Calculated properties

Calculations on tetragonal YZrN₂ in P4/mmm with HISS yield an average DOS within approximately ±0.2 eV of the Fermi level of 0.185 states/eV per atom and a mean magnitude of the group velocity on the Fermi surface of 10.59 10⁵ m/s. Calculations on hexagonal ReMo₂Se₂Te₄ in P6̄m2 with HSE06 yield an average DOS within approximately ±0.2 eV of the Fermi level of 0.152 states/eV per atom.